## hexagonal AgBa2Li2AsTe2 [P63/mmc, no. 194]
DD-RSH-CAM with spin-orbit coupling results
calculated band gap E$_{g}$: 1.7 eV

## BaLaAlTiO$_{6}$ [P4/nmm]
HSE06 results
calculated band gap E$_{g}$: 4.4 eV